First-principles data

MgZnO2 (Pmc2₁) with Mo replacing 3.12% of the Zn atoms, a dopant density of 6.6×10²⁰ cm⁻³ (ordered alloy, periodic array of neutral dopants, at the undoped r2SCAN lattice, site symmetry 1, no spin-orbit coupling) was studied in r²SCAN (remark: not checked against measurements; another form is close in energy, and other methods may prefer it; one dopant per cell can't show mixed charge states), where its free-electron-to-donor ratio n/ND equals 1.

Within TASK on r2SCAN geometries, GaN (P63mc) with Hf on 1.39% of the Ga sites (6.1×10²⁰ cm⁻³) (periodic array of neutral dopants, at the undoped r2SCAN lattice, no spin-orbit coupling) (remark: not checked against measurements) is found to have a free-electron-to-donor ratio n/ND of 1.

Within TASK on r2SCAN geometries, ZnO (P63mc) with Bi on 1.39% of the Zn sites (5.9×10²⁰ cm⁻³) (periodic array of neutral dopants, at the undoped r2SCAN lattice, no spin-orbit coupling) (remark: not checked against measurements; one dopant per cell can't show mixed charge states) is found to have a free-electron-to-donor ratio n/ND of 1.

α-Ga2O3 (R-3c) containing 1.3×10²¹ cm⁻³ substitutional F on O sites (2.08% site fraction) (periodic array of neutral dopants, at the undoped r2SCAN lattice, no spin-orbit coupling) was studied in TASK on r2SCAN geometries (remark: not checked against measurements), where its free-electron-to-donor ratio n/ND equals 1.

AlAs (F-43m) with Te on 3.12% of the As sites (6.8×10²⁰ cm⁻³) (periodic array of neutral dopants, at the undoped r2SCAN lattice, no spin-orbit coupling) was studied in HSE06 on r2SCAN geometries (remark: not checked against measurements), where its free-electron-to-donor ratio n/ND equals 1 and its calculated bandgap of the undoped material equals 2.086 eV.

Within r²SCAN, InGaZnO4 (R3m) with [H_O] = 4.9×10²⁰ cm⁻³ (1% of all O sites) (crystal with Ga and Zn in separate layers, periodic array of neutral dopants, site beside 1 Ga and 3 Zn, at the undoped r2SCAN lattice, no spin-orbit coupling) (remark: not checked against measurements) is found to have a free-electron-to-donor ratio n/ND of 1.

Within TASK on r2SCAN geometries, InGaZnO4 (R3m) with Hf on 4% of the Zn sites (4.9×10²⁰ cm⁻³) (crystal with Ga and Zn in separate layers, periodic array of neutral dopants, at the undoped r2SCAN lattice, no spin-orbit coupling) (remark: not checked against measurements) is found to have a free-electron-to-donor ratio n/ND of 2.

Within TASK on r2SCAN geometries, Br-substituted In2O3 (Ia-3, 1.04% of O atoms replaced, dopant density 4.8×10²⁰ cm⁻³) (periodic array of neutral dopants, at the undoped r2SCAN lattice, no spin-orbit coupling) (remark: not checked against measurements) is found to have a free-electron-to-donor ratio n/ND of 1.

wurtzite-structure CdSe (P6₃mc) with an Cl concentration of 1.1×10²¹ cm⁻³, i.e. 6.25% of the Se replaced (periodic array of neutral dopants, at the undoped r2SCAN+rVV10 lattice, no spin-orbit coupling) was studied in r²SCAN (remark: not checked against measurements), where its free-electron-to-donor ratio n/ND equals 1.

Within r²SCAN, substitutionally Al-doped MgZnO2 (Pmc21, 12.5% of Zn sites, 2.6×10²¹ cm⁻³) (ordered alloy, periodic array of neutral dopants, at the undoped r2SCAN lattice, no spin-orbit coupling) (remark: not checked against measurements) is found to have a free-electron-to-donor ratio n/ND of 1.

Y-substituted InGaZnO4 (R3m, 11.1% of the Zn sublattice, 1.4×10²¹ cm⁻³) (crystal with Ga and Zn in separate layers, periodic array of neutral dopants, at the undoped r2SCAN lattice, no spin-orbit coupling) was studied in LAK on r2SCAN geometries (remark: not checked against measurements), where its free-electron-to-donor ratio n/ND equals 1.

Within r²SCAN, Bi-doped 4H-SiC (P6₃mc, 1.56% of C sites substituted, 7.6×10²⁰ cm⁻³) (periodic array of neutral dopants, site beside 4 Si (hexagonal), at the undoped r2SCAN lattice, site symmetry 3m, no spin-orbit coupling) (remark: not checked against measurements; another form is close in energy, and other methods may prefer it; one dopant per cell can't show mixed charge states) is found to have a free-electron-to-donor ratio n/ND of 1.